First-principles data

crystal & system & method & remark & TS energy vs. gas-phase reactant [eV] \\
\hline
the reaction Ir(hfac)(CO)2* → Ir(CF3C(O)CC(CF3)O)(CO)2* + H* on Ir(111) precovered with 4.3 C2H5 per nm² & 1.61 nm² cell, hfac: hexafluoroacetylacetonate & RPBE//rev-vdW-DF2 & the barrier may be too high, as the path starts above the reactants' lowest state; any barrier to entering the layer is left out & 3.65 \\